First-principles data

GaP (gallium phosphide), P<sub>Ga</sub>, net spin 1 μB at charge +1 and 0 μB at charge 0
functional: HSE06
ΔQ (+1/0): 7.05 amu^½ Å
largest atom displacement on changing charge state, +1/0: 1.14 angstrom

AlN (aluminum nitride), W<sub>Al</sub>, net spin 1 μB at charge +2 and 2 μB at charge +1
functional: HISS
ΔQ (+2/+1): 1.63 amu^½ Å
largest atom displacement on changing charge state, +2/+1: 0.10 angstrom

quartz (silica) (#154), Mg<sub>Si</sub>-Vac<sub>O</sub> pair, net spin 0 μB at charge +2 and 1 μB at charge +1, in a metastable form at charge +1
functional: HSE06
remark: it has rearranged away from the named sites; an unsure charge correction
ΔQ (+2/+1): 9.01 amu^½ Å
largest atom displacement on changing charge state, +2/+1: 1.06 angstrom

O_i near the SiO<sub>2</sub>/Si-strained Si<sub>0.5</sub>Ge<sub>0.5</sub>(001) interface, 0.3 Å into the amorphous SiO2 from interface 1, bonded to 2 Si at charge 0, bonded to 2 Si at charge -2
functional: HSE06
remark: one site in one model; one charge is only metastable; its rebonding leaves an atom further out short of a bond; this method missed its lab check; includes rebonding
ΔQ (0/-2): 17.3 amu^½ Å

monoclinic hafnium oxide, Ti<sub>Hf</sub>-Vac<sub>O</sub> pair, on the O site with 3 Hf neighbours at a mean 2.08 Å, net spin 1 μB at charge +1 and 2 μB at charge 0
functional: HISS
ΔQ (+1/0): 2.98 amu^½ Å
largest atom displacement on changing charge state, +1/0: 0.21 angstrom

monoclinic zirconia (#14), Se<sub>O</sub>, on the O site with 3 Zr neighbours at a mean 2.09 Å, net spin 0 μB at charge 0 and 1 μB at charge -1
functional: HSE06
ΔQ (0/-1): 1.77 amu^½ Å
largest atom displacement on changing charge state, 0/-1: 0.17 angstrom

alpha-alumina (#167), Si<sub>Al</sub>, net spin 1 μB at charge 0 and 0 μB at charge -1, in a metastable form at charge -1
functional: HSE06
remark: one charge is never the lowest (negative U)
ΔQ (0/-1): 1.63 amu^½ Å
largest atom displacement on changing charge state, 0/-1: 0.16 angstrom

beta-silicon nitride, Mg<sub>Si</sub>-Si<sub>N</sub> pair, on the N site with 3 Si neighbours at a mean 1.74 Å, net spin 1 μB at charge +2 and 0 μB at charge +1, in a metastable form at charge +1
functional: DD-r2SCAN
remark: it has rearranged away from the named sites
ΔQ (+2/+1): 2.35 amu^½ Å
largest atom displacement on changing charge state, +2/+1: 0.23 angstrom

beta-Ga2O3 (C2/m), C on O's site next to a vacancy of O, on the O site with 4 Ga neighbours at a mean 2.01 Å and the O site with 3 Ga neighbours at a mean 1.87 Å, net spin 1 μB at charge +3 and 0 μB at charge +2
functional: HISS
remark: one charge is never the lowest (negative U); the pair isn't bound at some charges
ΔQ (+3/+2): 2.57 amu^½ Å
largest atom displacement on changing charge state, +3/+2: 0.16 angstrom

extra hydrogen atom in an interstitial position near the SiO<sub>2</sub>/SiC(11-20) boundary (4H polytype), 1.5 Å into the 4H-SiC from interface 1, bonded to 1 C + 1 Si at charge +1, bonded to 2 Si at charge -1
functional: HSE06
remark: one site in one model; this method missed its lab check; includes rebonding
ΔQ (+1/-1): 5.1 amu^½ Å

V_O near the HfO<sub>2</sub>/Ge(001) interface, 0.4 Å into the amorphous HfO2 from interface 1, the upper (001) face of Ge against HfO2, at a site bonded to 2 Ge + 1 Hf
functional: HSE06
remark: one site in one model; one charge is only metastable; this method missed its lab check; includes rebonding
ΔQ (0/-2): 26.2 amu^½ Å